Fe6CoNi2Pd3 (space group C2/m, no. 12) by DFT-LDA (remark: doubtful: it includes the strain energy of another functional's geometry) => ΔH_mix relative to Fe2NiPd (Cmmm) and Fe2CoPd (Cmmm) -1.155 meV atom⁻¹